Simulation summary

When a 2D sheet of HgPbTe2 [P3m1] (3L) is calculated with LDA (VWN), the computed band gap is 0.00 eV.
We ran GGA-PBEsol on Al2YN3 [P2_1/m] and found that its computed band gap is 1.43 eV.
We ran rev-vdW-DF2 on a 2D sheet of TiMnSe3 [R3m] (number of layers: 1) (remark: not the ground state) and found that its computed band gap is 0.00 eV.
When bulk Ti3Au (A15, Pm-3n) is measured, the band gap is 0 eV (a metal, no gap). We ran GGA-PBE on the alpha-Ti3Au(111) surface [Pm-3m] (t_film = 7.0 Å) and found that its computed band gap is 0.00 eV.
We ran GGA-PBEsol on SnSi [Imm2] and found that its computed band gap is 0.00 eV.
As measured, SiO2 (phase not stated) has a band gap of 9.0 eV (indirect). We ran WC on SiO2 [P6222] and found that its computed band gap is 5.67 eV.
In experiments on bulk BiCuOTe (P4/nmm), the band gap is 0.4 eV (approximate value). When the BiCuOTe(100) surface [P4/nmm] (t_film = 6.0 Å) is calculated with GGA-PBEsol, the computed band gap is 0.00 eV.
We ran PW91 on the Ti2ZrN3(10-10) surface [P-3m1] (t_film = 8.0 Å) and found that its computed band gap is 0.00 eV.
When bulk Al2O3 (θ, C2/m) is measured, the band gap is 7.4 eV. When the theta-alumina(100) surface [C2/m] (t_film = 5.8 Å) is calculated with HSE06+D3(BJ), the computed band gap is 5.86 eV.
When bulk TiO2 (brookite, Pbca) is measured, the band gap is 3.0 eV. When the brookite titanium dioxide(010) surface (t_film = 9.3 Å) is calculated with HSE, the computed band gap is 4.13 eV.
We ran GGA-PBEsol on MgZn5S6 [P31m] and found that its computed band gap is 2.29 eV.
When the (11-20) surface of GaAlNP [P3m1] (10.6 Å film) is calculated with HSE, the computed band gap is 1.22 eV.